Calculations on orthorhombic Ni₂RhZn₂ [Cmmm, No. 65] (compare: mixture) with BEEF-vdW yield a formation energy in BEEF-vdW of -0.234 eV per atom, a spread of the formation energy over BEEF-vdW's ensemble of 0.040 eV per atom, a spread of the energy above the mixture of its competing phases of 6 meV per atom and a share of the ensemble in which it lies below the mixture of its competing phases of 0.0 %. Calculations on the Si–O–Si dimer capped by H₃C– on the left and –OH on the right under −2% applied strain with r2SCAN ΔSCF with a full core hole yield a Si 2p shift of the left atom of 1.17 eV and a Si 2p shift of the right atom of 1.52 eV. Calculations on MoGeB [Cmcm] with r2SCAN+rVV10 yield a density of 8.43 g/cm³, a cohesive energy of 5.53 eV/atom and a states at Fermi level of 0.493 per eV per atom. Calculations on monoclinic Ba₂NbO₇Y [Cm, No. 8] with DFT-r2SCAN yield a net moment of 0.00 μB/atom.